Compound; System; Functional; Remark; Result
sapphire (aluminum oxide); silver in an interstitial position (Agᵢ), charge +1, atom: Al with 6 O at 1.82 to 2.08 Å and 1 Ag at 2.25 Å, 2.3 Å from the defect; HSE06 ΔSCF on r2SCAN geometries; "such values missed their lab check, which had only other elements; metastable, as the same atoms form a lower defect"; change in aluminum 2p binding energy from its perfect-crystal value 0.69 eV
a-Al₂O₃ between molybdenum (110) contacts; "Al atom (bonded to 2 O at 1.88 Å and 4 Mo at 2.66 to 3.09 Å; 2.2 Å into the amorphous Al2O3 from the electrode's outer plane) in a stack"; r2SCAN ΔSCF; "atoms' shifts narrowly missed their lab check; one small model of the interface; the stack has a lower, rebuilt form; the shift's zero is unsure by a few tenths of an eV; the frozen core made Al's shifts 12% off in test molecules"; ΔBE(Al 2p) vs. the mean in amorphous Al₂O₃ at 3–5.5 Å from the metal -1.52 eV
bilayer of a-ZrO₂ on top of a-Al₂O₃; "Al atom (bonded to 4 O at 1.71 to 1.72 Å; 2.2 Å from the defect's centre; 1.5 Å into the amorphous Al2O3 from the interface) at an O vacancy (charge +2; 2.0 Å into the amorphous Al2O3 from the interface) in a stack"; r2SCAN ΔSCF on HSE06 geometries; "atoms' shifts narrowly missed their lab check; one small model of the interface; includes a wider rearrangement of the stack; the frozen core made Al's shifts 12% off in test molecules"; Al 2p chemical shift relative to the same atom in the absence of the defect 0.21 eV